r²SCAN run on InGa₂P₃ (space group Cc, #9) finished: static dielectric constant = 12.0
GGA-PBEsol run on MgSi₂O₅ (space group Cmcm, #63) finished: mean electron effective mass = 0.46 m_e
r²SCAN run on Y₂PtPdP₂ (space group P6̄m2, #187) finished: volume = 18.9 Å³/atom
PET-OMAD-S (machine-learned potential) run on ScAgO₂ (space group P6₃/mmc, #194) finished: mean lattice thermal conductivity at 300 K = 16.98 W/(m K), lattice thermal conductivity across the c axis at 300 K = 15.05 W/(m K), lattice thermal conductivity along the c axis at 300 K = 20.85 W/(m K), mean lattice thermal conductivity at 300 K with a single isotope of each element = 17.04 W/(m K)